amorphous InGaZnO4 of low density (5.24 g/cm³), O atom (bonded to 1 In, 1 Ga and 1 Zn; 3.32 Å from the defect) at an O vacancy holding one H (charge -1; as H on metal; the missing O was bonded to 2 In and 2 Zn; nearest metals In at 1.7 Å, Zn at 1.8 Å, In at 2.1 Å, Zn at 2.3 Å and Ga at 3.4 Å)
functional: r2SCAN meta-GGA
remark: not checked against measurements; a learned potential made the glass; it may ionize in a larger cell; metals trap two of the electrons, and in HSE06 such forms are almost never as stable as charge +1; without the cell's charged background, about 0.2 eV higher per unit of positive charge; with the core hole its sign may differ
initial-state O 1s binding-energy shift (relative to its element's mean in the defect-free film): -0.68 eV
initial-state O 1s binding-energy shift (relative to the same atom without the defect): -0.17 eV